r²SCAN predicts that Hf3Fe2In (No. 123) has an energy of formation of -0.13 eV/atom.
PBEsol predicts that antifluorite Mg2C(110) (slab thickness = 3.8 Å) has a calculated band gap of 0.00 eV.
r²SCAN gives Ca3STe2(10-10) (No. 194) (slab thickness = 11.0 Å) (remark: doubtful: the cells may differ in a second way, such as a distortion that only some of them made, so their differences needn't come from the stated change) a surface energy of 1.00 J/m2.
MACE-MPA-0 (machine-learned potential) gives Sc4Cu3AgO8 (No. 166) a bulk modulus of 131 GPa.
PET-OMat-S (machine-learned potential) predicts that a neutral Ru vacancy (next to 6 Sn and 3 U) in URuSn (P31m) (27-atom cell, from the pure elements) has a defect formation energy of 0.95 eV.
r²SCAN gives K2PdTe2 (No. 36) a hole mass (harmonic mean over directions) of 1.492 m_e, a shear modulus (Hill average) of 6.94 GPa, a Young's modulus (Hill average) of 18.97 GPa, a Poisson's ratio (Hill average) of 0.367, a longitudinal speed of sound in a polycrystal of 2.766 km/s and a transverse speed of sound in a polycrystal of 1.266 km/s.
HSE06 gives the point defect Sc_{Y}^{0} in YSc2AlN4 (No. 166) (32-atom supercell, referenced to the pure elements) (remark: doubtful: it includes the strain energy of another functional's geometry) a defect formation energy of -0.83 eV.
HSE06 gives bcc Ta(001) (slab thickness = 8.2 Å) (remark: doubtful: it includes the strain energy of another functional's geometry) a surface energy of 2.62 J/m2. In the lab, Ta (Im-3m) shows a mean surface energy of 2.5 J/m² (at the melting point).
PBEsol gives a neutral Ge vacancy in Al5Ge (Cmmm) (36-atom cell) a density of states within about 0.4 eV of the Fermi level of 0.418 states/eV per atom.
PET-OMAD-S (machine-learned potential) predicts that ScHfZn2 (Fm-3m) has a longitudinal speed of sound in a polycrystal of 4.334 km/s, a transverse speed of sound in a polycrystal of 2.331 km/s and an elastic Debye temperature of 297.8 K.
PBEsol predicts that the point defect Fe_{Zn}^{0} in Fe4ZnGaC2 (No. 187) (32-atom supercell, referenced to the pure elements) has a defect formation energy of 0.73 eV.
WC predicts that La3BiSe2 (No. 164) has a density of states within about 0.4 eV of the Fermi level of 0.527 states/eV per atom.